DFT results

Experiment gives Na2WO4 (Fd-3m) a formation enthalpy of -1547 kJ/mol (cubic, 298 K). DFT-r2SCAN predicts that Na2WO4 in Fd-3m (remark: doubtful: it includes the strain energy of another functional's geometry) has a heat of formation of -2.34 eV atom⁻¹.

DFT-PBE gives PtNi2Sn in Fm-3m a heat of formation of -0.23 eV atom⁻¹.

DFT-PBE predicts that TiWRu2 in P4/mmm has a heat of formation of -0.25 eV atom⁻¹.

SevenNet-l3i5 (machine-learned potential) gives MgLa2TiO6 in P4/mmm a heat of formation of -3.16 eV atom⁻¹.

optB88-vdW predicts that Ba₂TaOsO₆ in P4/mmm has a heat of formation of -2.80 eV atom⁻¹.

DFT-PBE gives Fe₅Co₃PtNi in Amm2 (remark: doubtful: it includes the strain energy of another functional's geometry) a heat of formation of -0.02 eV atom⁻¹.

DFT (LDA) predicts that In₆P₅As in Cm (remark: doubtful: it includes the strain energy of another functional's geometry) has a heat of formation of -0.08 eV atom⁻¹.

PET-MAD-S 1.6+D3(BJ) (machine-learned potential) gives ZrNF in F4̄3m a heat of formation of -2.66 eV atom⁻¹.

PBEsol+D3(BJ) gives AlB₃N₂P₂ in Pmm2 a heat of formation of -0.19 eV atom⁻¹.

DFT-PBEsol predicts that BiSbS₃ in R3m (remark: doubtful: it includes the strain energy of another functional's geometry) has a heat of formation of -0.32 eV atom⁻¹.

DFT-PBE predicts that Co₃ZnN in Pm3̄m (ferromagnetic order) has a heat of formation of -0.10 eV atom⁻¹.

DFT-PBE predicts that Hf₄TiGeSi₂O₁₆ in P4̄m2 (remark: doubtful: it includes the strain energy of another functional's geometry) has a heat of formation of -2.97 eV atom⁻¹.

r²SCAN+rVV10 predicts that ordered MoS₁.₅Se₀.₅ in Pmc2₁ (remark: doubtful: it includes the strain energy of another functional's geometry) has a heat of formation of -0.97 eV atom⁻¹.

Experiment gives CdGa2O4 (Fd-3m) a formation enthalpy of -1355 kJ/mol (298 K). TPSS gives CdGa₂O₄ spinel (remark: doubtful: it includes the strain energy of another functional's geometry) a heat of formation of -1.70 eV atom⁻¹.

MACE-MPA-0 (machine-learned potential) predicts that InB₇N₈ in Cmm2 (remark: doubtful: it includes the strain energy of another functional's geometry) has a heat of formation of -0.75 eV atom⁻¹.

DFT-r2SCAN gives Zr3S in R-3c a heat of formation of -0.86 eV atom⁻¹.